Simulation summary

Calculations on the reaction OH* + PhPO3H2 → C6H6O3P* + H2O (PhPO3H2 = phenylphosphonic acid) on OH-terminated amorphous SiO2 (4.1 OH nm⁻²) (1.45 nm² supercell, gas pressure 10 Pa) with transition-state theory on rev-vdW-DF2//r²SCAN+rVV10 (remark: this method missed its lab check on sticking probabilities; one patch of a glass that a learned potential made; the slab has a lower form) yield a log10 of the net turnover frequency in s⁻¹ at 150 °C, neglecting competing reactions of 3.3, a log10 of the net turnover frequency in s⁻¹ at 250 °C, neglecting competing reactions of 3.7, a log10 of the net turnover frequency in s⁻¹ at 350 °C, neglecting competing reactions of 2.7 and a log10 of the net turnover frequency in s⁻¹ at 450 °C, neglecting competing reactions of 1.9.